First-principles data

According to r²SCAN, Fe$_2$Pt$_3$Ag (space group P4/mmm) has a states at the Fermi level per eV per atom of its element (Fe 3d) of 1.07, a states at the Fermi level per eV per atom of its element (Pt 5d) of 0.32 and a states at the Fermi level per eV per atom of its element (Ag 4d) of 0.084. At the r²SCAN+rVV10 level, In$_3$Te (space group I4/mmm) shows a states at the Fermi level per eV per atom of its element (In 5s) of 0.086, a states at the Fermi level per eV per atom of its element (In 5p) of 0.25, a states at the Fermi level per eV per atom of its element (Te 5s) of 0.038 and a states at the Fermi level per eV per atom of its element (Te 5p) of 0.19. According to r²SCAN, Ca$_3$Pd$_2$Ga$_7$ (space group R-3m) has a states at the Fermi level per eV per atom of its element (Ca 3d) of 0.42, a states at the Fermi level per eV per atom of its element (Pd 4d) of 0.23, a states at the Fermi level per eV per atom of its element (Ga 4s) of 0.076 and a states at the Fermi level per eV per atom of its element (Ga 4p) of 0.41. At the r²SCAN level, Pd$_5$Au$_6$In (space group Cmmm) shows a states at the Fermi level per eV per atom of its element (Pd 4d) of 0.41, a states at the Fermi level per eV per atom of its element (Au 5d) of 0.13, a states at the Fermi level per eV per atom of its element (In 5s) of 0.12 and a states at the Fermi level per eV per atom of its element (In 5p) of 0.35. At the r²SCAN+rVV10 level, BaRhSb$_2$ (space group Cmcm) shows a states at the Fermi level per eV per atom of its element (Ba 5d) of 0.26, a states at the Fermi level per eV per atom of its element (Rh 4d) of 0.57, a states at the Fermi level per eV per atom of its element (Sb 5s) of 0.053 and a states at the Fermi level per eV per atom of its element (Sb 5p) of 0.35. According to r²SCAN+rVV10, Au$_2$InSnBi (space group C2/m) has a states at the Fermi level per eV per atom of its element (Au 5d) of 0.099, a states at the Fermi level per eV per atom of its element (In 5s) of 0.13, a states at the Fermi level per eV per atom of its element (In 5p) of 0.31, a states at the Fermi level per eV per atom of its element (Sn 5s) of 0.13, a states at the Fermi level per eV per atom of its element (Sn 5p) of 0.36 and a states at the Fermi level per eV per atom of its element (Bi 6s) of 0.048. At the r²SCAN level, Mg3Pd2Ga3 (space group Cmcm) shows a states at the Fermi level per eV per atom of its element (Pd 4d) of 0.15, a states at the Fermi level per eV per atom of its element (Ga 4s) of 0.075 and a states at the Fermi level per eV per atom of its element (Ga 4p) of 0.53. At the r²SCAN level, Sc$_3$Hf$_3$TaN$_8$ (space group R-3m) shows a states at the Fermi level per eV per atom of its element (Sc 3d) of 0.25, a states at the Fermi level per eV per atom of its element (Hf 5d) of 0.26, a states at the Fermi level per eV per atom of its element (Ta 5d) of 0.15 and a states at the Fermi level per eV per atom of its element (N 2p) of 0.053. According to r²SCAN, Mo$_6$Fe$_3$PtN$_2$ (space group P2$_1$) has a states at the Fermi level per eV per atom of its element (Mo 4d) of 0.56, a states at the Fermi level per eV per atom of its element (Fe 3d) of 0.78, a states at the Fermi level per eV per atom of its element (Pt 5d) of 0.26 and a states at the Fermi level per eV per atom of its element (N 2p) of 0.069. At the r²SCAN level, Mg$_2$NiRuSb$_2$ (space group Ibam) shows a states at the Fermi level per eV per atom of its element (Ni 3d) of 0.57, a states at the Fermi level per eV per atom of its element (Ru 4d) of 0.89, a states at the Fermi level per eV per atom of its element (Sb 5s) of 0.018 and a states at the Fermi level per eV per atom of its element (Sb 5p) of 0.44. At the r²SCAN level, Ca2ZnSn3 (space group P63/mmc) shows a states at the Fermi level per eV per atom of its element (Ca 3d) of 0.12, a states at the Fermi level per eV per atom of its element (Zn 3d) of 0.001, a states at the Fermi level per eV per atom of its element (Sn 5s) of 0.017 and a states at the Fermi level per eV per atom of its element (Sn 5p) of 0.052. At the r²SCAN level, Fe$_2$CoPt$_8$ (space group C2/m) shows a states at the Fermi level per eV per atom of its element (Fe 3d) of 0.70, a states at the Fermi level per eV per atom of its element (Co 3d) of 0.84 and a states at the Fermi level per eV per atom of its element (Pt 5d) of 0.59. At the r²SCAN level, Ti$_2$Fe$_2$Rh$_2$InGa (space group P-4m2) shows a states at the Fermi level per eV per atom of its element (Ga 4p) of 0.19. According to r²SCAN, BaMgZn2 (space group Pnma) has a states at the Fermi level per eV per atom of its element (Ba 5d) of 0.90 and a states at the Fermi level per eV per atom of its element (Zn 3d) of 0.006. At the r²SCAN level, AgCu$_3$Se$_3$ (space group R-3) shows a states at the Fermi level per eV per atom of its element (Ag 4d) of 0.18, a states at the Fermi level per eV per atom of its element (Cu 3d) of 0.52 and a states at the Fermi level per eV per atom of its element (Se 4p) of 0.87. According to r²SCAN+U+rVV10, NiOBr (space group P4/nmm) has a states at the Fermi level per eV per atom of its element (Ni 3d) of 0.11, a states at the Fermi level per eV per atom of its element (O 2p) of 0.26 and a states at the Fermi level per eV per atom of its element (Br 4p) of 0.53.